Q: What does WC give for the Ti_Pd defect (11-fold site) in trigonal Pd2Ge (P31m) (1 in 18) (remark: doubtful: it includes the strain energy of another functional's geometry)?
A: The substitution energy is 0.04 eV.

Q: What does N12 give for Hg substituting for Cd in Rb2K2CdBi2 (R-3m) (1 in 4) (remark: doubtful: it includes the strain energy of another functional's geometry)?
A: The substitution energy is -0.24 eV.

Task: estimate the HSE result for P substituting for B in NpB2C (R-3m) (1 in 12) (remark: doubtful: it includes the strain energy of another functional's geometry).
Answer: substitution energy 0.51 eV

Q: What does GGA-PBEsol give for the Au_Pd defect (12-fold site) in tetragonal Pd5InGe (P4/mmm) (1 in 20)?
A: The substitution energy is 0.07 eV.

Q: What does GGA-PBEsol give for the In_Nb defect in monoclinic NbTe4 (C2/c) (1 in 6)?
A: The substitution energy is 2.25 eV.

Q: What does SevenNet-0 (machine-learned potential) give for the Br_F defect (1-fold site) in monoclinic CsSbF4 (C2) (1 in 16)?
A: The substitution energy is 2.24 eV.

Q: What does r²SCAN give for the Mg_Ag defect (next to 10 Ag and 2 Sn) in rhombohedral Ag5Sn (R32) (1 in 20) (remark: doubtful)?
A: The substitution energy is -0.47 eV.

Task: estimate the vdW-DF2 result for the Sb_Si defect (site 1 of 2) in trigonal Ti2SiMoC4 (P3m1) (1 in 6) (remark: doubtful: it includes the strain energy of another functional's geometry).
Answer: substitution energy 2.22 eV

Q: What does PET-OMat-S (machine-learned potential) give for Ta substituting for Hf in HfMoGa6 (P4/mmm) (1 in 4)?
A: The substitution energy is 0.89 eV.

Q: What does GGA-PBEsol give for the Cl_O defect (4-fold site) in trigonal RbFeS2O8 (P-3) (1 in 24) (remark: not the ground state)?
A: The substitution energy is 1.84 eV.

Q: What does r²SCAN give for the P_Ge defect (next to 2 Ge and 2 Sn) in tetragonal SnGe (P-4m2) (1 in 16) (remark: doubtful)?
A: The substitution energy is 0.30 eV.

Q: What does PET-OMat-S (machine-learned potential) give for the Ir_Pt defect in NiAs-type PtSn (1 in 16)?
A: The substitution energy is 0.56 eV.

Task: estimate the AM05 result for the Au_Cu defect (site 3 of 3) in orthorhombic Ca2Cu4AlGe3 (C222) (1 in 12) (remark: doubtful: it includes the strain energy of another functional's geometry).
Answer: substitution energy -0.54 eV

Q: What does GGA-PBEsol give for Ta substituting for Zr in HfZrN2 (P-6m2) (1 in 9)?
A: The substitution energy is 1.33 eV.

Task: estimate the LDA result for the Mn_Ru defect in cubic VRu2Ga (Fm-3m) (1 in 16) (remark: doubtful: it includes the strain energy of another functional's geometry).
Answer: substitution energy 0.50 eV

Q: What does LDA give for the Ir_Ca defect in K2NiF4-type Ca2SiO4 (1 in 10) (remark: doubtful: it includes the strain energy of another functional's geometry)?
A: The substitution energy is 9.46 eV.